Calculated properties

HSE06 hybrid DFT run on YSe2 in Immm (remark: doubtful: the cell's symmetry or starting geometry may have kept it from a lower structure) finished: theoretical band gap E_g = 0.0 eV
SOGGA run on Mn2SSe2, freestanding sheet, two monolayers in the same orientation, selenium above selenium finished: net magnetization = 1.6 Bohr magnetons per atom
HSE12 run on LaFI2, sheet finished: theoretical band gap E_g = 4.2 eV
GGA-PBEsol run on AgInSeS in R-3m, no. 166, superlattice with 2/2 periodicity finished: density = 6.795 g/cm3, avg. NN distance r_NN = 2.714 Å, lattice parameter a = 3.847 Å, length of lattice vector c = 38.17 Å, mean bond length at the Se site for 6-fold coordination = 2.772 Å, mean bond length at the S site for 6-fold coordination = 2.693 Å
PET-OMat-S (machine-learned potential) run on Ba4GeP in P4/mmm, no. 123 finished: mean atomic volume = 41 A^3/atom
MACE-MPA-0+D3(BJ) (machine-learned potential) run on CuHg2BSe2S2 in C2, no. 5, superlattice with 1/1 periodicity finished: elastic Debye temperature θ_D = 186.1 K
PBEsol+DMFT run on MnRhCoAl in F-43m, no. 216 finished: long-time d-shell moment in the paramagnet (maximum over sites) = 3.547 Bohr magnetons, highest instantaneous on-site magnetic moment of the d electrons = 3.715 Bohr magnetons
r2SCAN meta-GGA run on MnNiN in P2/m, 1 + 1 superlattice (remark: doubtful: it includes the strain energy of another functional's geometry) finished: E_f = -0.1 eV per atom